Calculated properties

PtNi3GeSi3 (Pm), +2.4% biaxial strain in the (010) plane by DFT (PBEsol) => average DOS within approximately ±0.2 eV of the Fermi level 0.348 states/eV per atom, energy relative to the unstrained structure 7.373 meV/atom, average in-plane normal stress (+ tensile, − compressive) 3.392 GPa
Zr2Nb2MoC5 (R-3m) by PET-OMat-S (machine-learned potential) => bulk modulus B0 260 GPa
W3VS2Se6 (Pm) by PBE+D3(BJ) => average DOS within approximately ±0.4 eV of the Fermi level 0.259 states/eV per atom
CaSO4 (F-43m), +2% strain along the [111] axis, no transverse cell relaxation by DFT (PBE) => low-frequency dielectric constant 3.5 [experiment: unstrained CaSO4 (Cmcm): static permittivity 5.6]
SrPbTi2O6 (Fm-3m) by MACE-MPA-0 (machine-learned potential) => bulk modulus B0 174 GPa
MoTi2Cr2N5 (R3m), on the lattice of ZrTi2Cr2N5 by DFT (PBE) => average nearest-neighbor distance 2.112 Å, avg. NN distance at the Mo site (6 neighbors) 2.199 Å
Cd2ZnSeTe2 (Imm2) by PET-OMat-S (machine-learned potential) => atomic volume 31.8 Å^3/atom
AlBAs2 (P-6m2) by PBE+D3(BJ) => atomic volume 21.3 Å^3/atom
Cs4ZnHgCl8 (Pm) by r2SCAN+rVV10 => calculated lowest direct bandgap 3.502 eV
LaYIn2O6 (P3m1), at 9 GPa by DFT (PBEsol) => harmonic mean of the directional hole effective masses 3.589 m_0
Pt3Pd3Si2 (Pmmm) by PET-OMat-S (machine-learned potential) => formation energy per atom -0.38 eV atom⁻¹
cubic Li3Bi (Fm-3m), ε_[111] = -2.25%, uniaxial by r2SCAN meta-GGA => CBM effective mass 0.33 m_0
Hf2Te3S3, atomically thin sheet, under an in-plane biaxial strain of +1% by DFT-LDA => work function Φ 4.85 eV
IrCoNi2Si4 (Pm), on the lattice of IrPdNi2Si4 by DFT (PBEsol) => average nearest-neighbor distance 2.335 Å, avg. NN distance at the Co site (10 neighbors) 2.529 Å
Cu4SbAs (P4mm), under biaxial strain of +0.75% in the (001) plane by DFT (PBE) => average DOS within approximately ±0.2 eV of the Fermi level 0.340 states/eV per atom, energy relative to the unstrained structure 0.307 meV/atom
AgAu2Ga (F-43m) by RPBE (remark: without LO-TO splitting) => highest optical phonon frequency at Γ 123 cm⁻¹
MoP (F-43m) by DFT (PBEsol) => average DOS within approximately ±0.2 eV of the Fermi level 1.049 states/eV per atom, Fermi-surface average of vF 2.601 10⁵ m/s, spin polarisation in the vicinity of the Fermi level -21.28 %, largest local magnetic moment (spin contribution) 0.716 μ_B, relative energy E_rel vs. the WC-type polymorph 1038 meV/atom
RuPdNi2Si4 (Pm), +1.5% uniaxial strain along [010] by DFT (PBE) => average DOS within approximately ±0.2 eV of the Fermi level 0.273 states/eV per atom
corundum-type V2O3, ferromagnetic (10-10) planes stacked antiferromagnetically by r2SCAN meta-GGA => magnetic moment per atom 0.00 Bohr magnetons per atom
Si2GeSn (P-4m2), -2% biaxial strain in the (001) plane by DFT (PBE) => calculated Eg 0.17 eV
LuInGa2O6 (P-3m1) by DFT (PBEsol) => a-axis length 3.372 Å, unit-cell edge length c 11.82 Å, ρ_calc 7.491 g/cm³, average nearest-neighbor distance 1.988 Å
Co4HfZrSi4 (P4/mmm), ε_[110] = +3.6%, uniaxial by DFT (PBEsol) => average DOS within approximately ±0.2 eV of the Fermi level 0.640 states/eV per atom, energy relative to the unstrained structure 14.55 meV/atom, uniaxial tensile stress (negative in compression) 9.143 GPa
In4PAs2Sb (Amm2), ε_[010] = -0.8%, uniaxial by DFT (PBE) => a-axis length 4.414 Å, lattice constant b 8.784 Å, unit-cell edge length c 12.53 Å, ρ_calc 5.207 g/cm³, average nearest-neighbor distance 2.652 Å, d_min(In–first shell) 2.612 Å
NbP (P63/mmc), started as NiAs type by DFT (PBEsol) => atomic volume 15.5 Å^3/atom